Rb2LiVCl6 (R-3m) by r2SCAN+U (remark: the magnetic order is undecided) => total magnetic moment per atom 0.2 Bohr magnetons per atom
Mn2Fe2O5 (Cmcm) by r2SCAN => volumetric mass density 5.51 g/cm³, energy relative to competing phases 58 meV/atom, cohesion energy 5.10 eV per atom, N(EF) 0.06 per eV per atom
Na3GdBr6 (P21/c) by r2SCAN+rVV10 => volume 29 Å³/atom
platinum(II) iodide (Im-3m) by r2SCAN+rVV10 => volume 36 Å³/atom
Y2CF2 (R-3m) by r2SCAN+rVV10 => ΔEf -2.7 eV per atom
LuPdAl (P63/mmc) by r2SCAN => volumetric mass density 9.03 g/cm³, energy relative to competing phases 94 meV/atom, cohesion energy 4.83 eV per atom, N(EF) 0.46 per eV per atom
CsKV2F6 (P63/mmc) by r2SCAN+U => volume 16 Å³/atom
zinc molybdate (I-4) by r2SCAN => volumetric mass density 2.51 g/cm³, cohesion energy 5.02 eV per atom; vs observed: ZnMoO4 (P-1): density 4.34 g/cm³